GFN1-xTB (tight binding) run on CdZnGa4O8 (F-43m), +1.2% uniaxial strain along [110] finished: mean atomic volume = 11.9 A^3/atom
EAM (force field) run on FeCo3 (Pmmm), uniaxial [010] strain of -2% finished: mean atomic volume = 11.2 A^3/atom